Simulation summary

silicon-I, Mn_Si, charge -2, spin 5/2, about Td symmetry, nucleus: Si with 4 Si at 2.34 to 2.36 Å, 5.96 Å from the atom with the most spin, mean of 12 alike by HSE (remark: the isotropic part lacks core polarization) -> ²⁹Si Fermi contact term -2.37 MHz, axial spin-dipolar term b of the ²⁹Si A-tensor (A∥ = a_iso + 2b) -0.27 MHz